Simulation summary

- polar orthorhombic (Pca21) ZrO2 with Sc on 12.5% of the cation sites and Nb on 12.5% of the cation sites, stress-free, one quasi-random Zr24Sc4Nb4O64 cell, single domain, axis 1 the long one and 3 along the polarization as counted from fluorite: r²SCAN+rVV10 (remark: not checked against measurements) elastic tensor component C11 342 GPa, elastic tensor component C22 373 GPa, elastic tensor component C33 365 GPa, elastic tensor component C23 119 GPa, elastic tensor component C13 93 GPa, elastic tensor component C12 127 GPa
- polar orthorhombic (Pca21) ZrO2 with La on 6.25% of the cation sites and compensating vacancies on 1.56% of the O sites, (111) film at 0% biaxial strain, one quasi-random Zr30La2O63 cell, single domain, axis 1 the long one and 3 along the polarization as counted from fluorite: DFT (LDA) (remark: not checked against measurements) elastic tensor component C11 367 GPa, elastic tensor component C22 361 GPa, elastic tensor component C33 355 GPa, elastic tensor component C23 128 GPa, elastic tensor component C13 124 GPa, elastic tensor component C12 152 GPa
- polar orthorhombic (Pca21) HfO2 with Sc on 12.5% of the cation sites and compensating vacancies on 3.12% of the O sites, (001) film at +2% biaxial strain, one quasi-random Hf28Sc4O62 cell, single domain, axis 1 the long one and 3 along the polarization as counted from fluorite: r²SCAN+rVV10 (remark: not checked against measurements) elastic tensor component C11 273 GPa, elastic tensor component C22 364 GPa, elastic tensor component C33 359 GPa, elastic tensor component C23 110 GPa, elastic tensor component C13 80 GPa, elastic tensor component C12 83 GPa
- Mg-Mo co-doped wurtzite GaN with 12.5% Mg and 4.17% Mo on the cation sites, fully relaxed, single Ga₄₀Mg₆Mo₂N₄₈ SQS, single domain: DFT-HSE06 (remark: not checked against measurements) elastic tensor component C11 322 GPa, elastic tensor component C12 125 GPa, elastic tensor component C13 95 GPa, elastic tensor component C33 324 GPa, elastic tensor component C44 88 GPa
- Pca2₁ ZrO₂ with 6.25% Ge on the cation sites, single-domain (111) epitaxial film at -2% in-plane biaxial strain, single Zr₃₀Ge₂O₆₄ SQS, 1 ∥ long axis, 3 ∥ polarization defined relative to the fluorite phase: DFT (LDA) (remark: not checked against measurements) elastic tensor component C11 382 GPa, elastic tensor component C22 378 GPa, elastic tensor component C33 366 GPa, elastic tensor component C23 128 GPa, elastic tensor component C13 131 GPa, elastic tensor component C12 159 GPa
- Al-substituted wurtzite Ga₀.₇₅Sc₀.₂₅N (25% cation-site substitution), fully relaxed, single Ga₂₄Sc₁₂Al₁₂N₄₈ SQS, single domain: DFT-HSE06 (remark: not checked against measurements) elastic tensor component C11 316 GPa, elastic tensor component C12 142 GPa, elastic tensor component C13 121 GPa, elastic tensor component C33 266 GPa, elastic tensor component C44 91 GPa
- polar orthorhombic (space group No. 29) Hf₀.₅Zr₀.₅O₂ co-substituted with La (6.25% of cation sites) and Ge (3.12% of cation sites) plus compensating O-site vacancies (1.56% of O sites), fully relaxed (zero stress), one Zr₁₅Hf₁₄La₂GeO₆₃ SQS realization, single ferroelectric domain, Voigt axes 1 ∥ long lattice vector and 3 ∥ P counted from fluorite: DFT-PBEsol (remark: not checked against measurements) elastic tensor component C11 317 GPa, elastic tensor component C22 356 GPa, elastic tensor component C33 356 GPa, elastic tensor component C23 127 GPa, elastic tensor component C13 113 GPa, elastic tensor component C12 132 GPa
- w-AlN:B with B at 8.33% of cation sites, filling adjacent (0001) cation layers successively, relaxed lattice, Al₄₄B₄N₄₈ simulation cell, single ferroelectric domain: r²SCAN+rVV10 (remark: not checked against measurements) elastic tensor component C11 405 GPa, elastic tensor component C12 138 GPa, elastic tensor component C13 112 GPa, elastic tensor component C33 397 GPa, elastic tensor component C44 125 GPa